1. Pd7Ga3 [#12], structure optimized with r2SCAN, axes chosen so that a > c > b: r2SCAN with spin–orbit coupling + Boltzmann transport with a constant mean free path (remark: the same calculation in r2SCAN missed its lab check; so anisotropic that a polycrystal's value can lie far from the mean) orientationally averaged weak-field ordinary Hall coefficient at 295 K 0.396 ×10⁻¹⁰ m³/C